Computed values

Task: estimate the DFT-r2SCAN result for K3Cu3P2 (R-3m).
Answer: mass per unit volume 3.32 g/cm3, energy relative to the most stable decomposition products -48 meV/atom and cohesive energy 3.04 eV per atom

In experiments on Mo (Im-3m), the cohesive energy is 6.83 eV per atom (sublimation energy). In experiments on Mo (bcc, Im-3m), the density is 10.19 g/cm³.
Q: What does DFT-r2SCAN give for Mo (P63/mmc)?
A: The mass per unit volume is 9.98 g/cm3, the cohesive energy is 5.13 eV per atom and the density of states at the Fermi energy is 1.141 per eV per atom.

Q: What does DFT-r2SCAN give for NaAg$_2$Sn (Fm$\bar{3}$m)?
A: The mass per unit volume is 7.41 g/cm3, the energy relative to the most stable decomposition products is 53 meV/atom, the cohesive energy is 2.60 eV per atom and the density of states at the Fermi energy is 0.27 per eV per atom.

Q: What does rev-vdW-DF2 give for thorium dichloride (P$\bar{3}$m1)?
A: The mass per unit volume is 6.51 g/cm3, the energy relative to the most stable decomposition products is 18 meV/atom and the density of states at the Fermi energy is 0.46 per eV per atom.